DFT results

| compound | space group | system | theory | remark | formation energy per atom [eV per atom] | experiment |
|---|---|---|---|---|---|---|
| double perovskite barium yttrium tantalate | Fm3̄m, #225 | - | HSE06 | - | -3.29 | - |
| rhombohedral AgAsSe₂ | R3̄m, #166 | - | B3LYP | - | 0.00 | AgAsSe2 (phase not stated): formation enthalpy = -54.4 kJ/mol (298 K, EMF) |
| cubic K₂S (potassium sulfide) | Fm3̄m, #225 | - | r²SCAN | - | -1.26 | formation enthalpy = -380.7 kJ/mol (298 K) |
| rhombohedral LuCo₃ | R3̄m, #166 | - | HSEsol | - | -0.10 | - |
| AlB2-type uranium diboride | - | - | PBE | - | -0.59 | formation enthalpy = -164.43 kJ/mol (298 K) |
| VCo3 | P63/mmc | on the r2SCAN structure | RPA | from ferromagnetic hcp Co | -0.11 | - |
| cubic GaNb₄S₈ | F4̄3m, #216 | - | PBE | - | -1.03 | - |
| K2PdSe10 | Pbam | - | vdW-DF2 | - | -0.40 | - |